First-principles data

* MnSe [P6₃mc]: r2SCAN vibrational free energy (50 K) 27 meV/atom, vibrational free energy (100 K) 21 meV/atom, vibrational free energy (200 K) -2 meV/atom, vibrational free energy (298 K) -36 meV/atom, vibrational free energy (600 K) -185 meV/atom, vibrational free energy (1000 K) -441 meV/atom